- Mn3WO6 (manganese tungsten oxide) [R-3]: r²SCAN+U mean CLTE (100 K) 6.5 10⁻⁶/K, mean CLTE (200 K) 10.1 10⁻⁶/K, mean CLTE (300 K) 11.5 10⁻⁶/K, mean CLTE (400 K) 12.2 10⁻⁶/K, mean CLTE (500 K) 12.6 10⁻⁶/K, mean CLTE (700 K) 13.0 10⁻⁶/K